Calculated properties

Lu2SeS2 (Immm) / r2SCAN+rVV10 / effective mass of electrons 0.39 m0
C2 Ge1 P1 V4 (P-6m2) / r2SCAN meta-GGA / occupation n_3d per V atom 3.9 / V 3d-band center vs. E_F (occupied states) -2.99 eV / occupation n_4s per Ge atom 1.5 / Ge 4s-band center vs. E_F (occupied states) -9.15 eV / occupation n_4p per Ge atom 2.8 / Ge 4p-band center vs. E_F (occupied states) -3.82 eV
F2 K2 O2 (P21/c) / r2SCAN shifted to the HSE06 gap / direct absorption onset at α = 1 μm⁻¹ 4.10 eV / calculated onset–gap separation (E_onset − E_gap) 0.25 eV / direct absorption onset at α = 10 μm⁻¹ 9.20 eV / direct absorption coefficient at 589 nm 0.00 per μm / ideal solar cell efficiency η (thickness L = 0.5 μm, direct absorption) 0.0 %
Ce1 K2 Te4 U1 (P2/m) / r2SCAN+rVV10 / occupation n_3p per K atom 6.0 / VBM-referenced center of mass of the occupied K 3p partial DOS -14.77 eV / occupation n_5d per Ce atom 1.8 / occupation n_4f per Ce atom 1.2 / VBM-referenced center of mass of the occupied Ce 4f partial DOS -0.69 eV / occupation n_6d per U atom 2.0
Bi1 Sb1 Se2 Te1 (R3m) / r2SCAN+rVV10 / energy above the hull (EAH) 0.0 meV/atom / cohesive energy 2.97 eV/atom / D_calc 6.83 g/cm^3 / ΔH_f (incl. SOC) -0.265 eV/atom
Pd2 Si1 Y6 (P-62m) / r2SCAN meta-GGA / ΔH_f -0.56 eV/atom
Hf5 Pt1 Zn4 (P4/mmm) / r2SCAN meta-GGA / occupation n_5d per Hf atom 3.4 / Hf 5d-band center vs. E_F (occupied states) -2.40 eV / occupation n_5d per Pt atom 8.8 / Pt 5d-band center vs. E_F (occupied states) -4.42 eV / occupation n_3d per Zn atom 9.9 / Zn 3d-band center vs. E_F (occupied states) -7.62 eV
Tl6ReCl12 (R-3) / r2SCAN+rVV10 / Fermi-level DOS projected onto Tl 6s orbitals (per eV per Tl atom) 0.36 / Fermi-level DOS projected onto Tl 6p orbitals (per eV per Tl atom) 0.031 / Fermi-level DOS projected onto Re 5d orbitals (per eV per Re atom) 1.48 / Fermi-level DOS projected onto Cl 3p orbitals (per eV per Cl atom) 0.37
C4 La3 Ru1 (C2/m) / r2SCAN meta-GGA / ⟨q_Bader⟩(La) 1.48 e / ⟨q_Bader⟩(Ru) -0.51 e / ⟨q_Bader⟩(C) -0.98 e
Al3 Mn2 Nb3 (Immm) / r2SCAN meta-GGA / electric field gradient V_zz at Mn -0.66 ×10²¹ V/m² / EFG asymmetry (Mn) 0.54 / absolute value of the nuclear quadrupole coupling constant of manganese 5.28 MHz / highest nuclear quadrupole resonance frequency of manganese 1.51 MHz
Ga8 La3 (Immm) / r2SCAN meta-GGA / 450 nm reflectance 54 % / 550 nm reflectance 56 % / 633 nm reflectance 57 % / 650 nm reflectance 57 %
Ag3 K3 S8 Ta2 (C2/c) / r2SCAN+rVV10 / ΔH_f -1.03 eV/atom